formula, theory, remark, "apparent activation barrier, referenced to the gas-phase reactant [eV]"
Al–CH3CH(CH2)CH3 bond scission in Al(CH3CH(CH2)CH3)2Cl* yielding Al(CH3CH(CH2)CH3)Cl* and CH3CH(CH2)CH3* on the Al/Rh-terminated RhAl(110) slab, rev-vdW-DF2, this method missed its lab check, -1.64